Simulation summary

BaPbAlTaO6 in I-4m2 by HSE06 -> theoretical widest DOS gap near the Fermi level EF 4.596 eV, theoretical energy of the lowest unoccupied state relative to the highest occupied state 4.596 eV
AlGa2InO6 in R3, neutral gallium monovacancy (site 1 of 2), calculated in a cell of 40 atoms by PBEsol -> theoretical widest DOS gap near the Fermi level EF 2.620 eV, theoretical energy of the lowest unoccupied state relative to the highest occupied state 0.000 eV
Sn2S3Se in P3m1, As substituting for S (site 2 of 3), under +1% of biaxial strain in the (0001) plane, 1 in 12 by HSEsol (remark: doubtful) -> theoretical widest DOS gap near the Fermi level EF 0.204 eV
Zn2CdMgO4 in R3m, +0.75% biaxial strain in the (0001) plane, indexed on the ordered cell by PBE+D3 -> theoretical widest DOS gap near the Fermi level EF 0.586 eV, theoretical energy of the lowest unoccupied state relative to the highest occupied state 0.586 eV
gallium(II) sulfide, neutral sulfur on the gallium site in a sheet, calculated in a cell of 36 atoms by PBE -> theoretical widest DOS gap near the Fermi level EF 1.365 eV, theoretical energy of the lowest unoccupied state relative to the highest occupied state 0.165 eV
ZnCd2MgS4 in Pm by PBE+D3(BJ) -> theoretical widest DOS gap near the Fermi level EF 1.723 eV, theoretical energy of the lowest unoccupied state relative to the highest occupied state 1.723 eV
Si3Ge in P-4m2, As substituting for Si (next to 2 Ge and 2 Si), 1 in 24 by GFN1-xTB (tight binding) -> theoretical widest DOS gap near the Fermi level EF 0.230 eV, theoretical energy of the lowest unoccupied state relative to the highest occupied state 0.000 eV
tantalum pentoxide in Cmmm, at a (001) biaxial strain of +1.5% by HSE06 -> theoretical widest DOS gap near the Fermi level EF 3.539 eV, theoretical energy of the lowest unoccupied state relative to the highest occupied state 3.539 eV [observed: unstrained Ta2O5 (phase not stated): band gap 4.0 eV (approximate)]
Al2In2P3As in R3m, neutral indium monovacancy (next to 4 P), calculated in a cell of 32 atoms by r2SCAN (remark: doubtful: the moment doesn't fit the electron count, so bands are partly filled on this k-mesh) -> theoretical widest DOS gap near the Fermi level EF 1.158 eV, theoretical energy of the lowest unoccupied state relative to the highest occupied state 0.000 eV
ZnCaO2 in P3m1 by PBEsol -> theoretical widest DOS gap near the Fermi level EF 1.374 eV, theoretical energy of the lowest unoccupied state relative to the highest occupied state 1.374 eV
Zn3SSe2 in P3m1, P substituting for S, 1 in 4 by HSE06 -> theoretical widest DOS gap near the Fermi level EF 2.440 eV, theoretical energy of the lowest unoccupied state relative to the highest occupied state 0.000 eV
cadmium hafnate in R3c, neutral oxygen monovacancy, calculated in a cell of 70 atoms by PBE0 -> theoretical widest DOS gap near the Fermi level EF 3.030 eV, theoretical energy of the lowest unoccupied state relative to the highest occupied state 3.030 eV